Within r2SCAN+rVV10, Bi2SbAsO8 (P-1) is found to have a theoretical density of 8.56 g/cm^3, a ΔE vs. competing phases of 65 meV atom⁻¹ and a cohesive energy of the solid of 4.29 eV atom⁻¹.
Mg7Ti9N16 (P2/m) was studied in r2SCAN, where its theoretical density equals 4.42 g/cm^3, its ΔE vs. competing phases equals -1 meV atom⁻¹, its cohesive energy of the solid equals 5.71 eV atom⁻¹ and its total DOS at the Fermi energy equals 0.15 per eV per atom.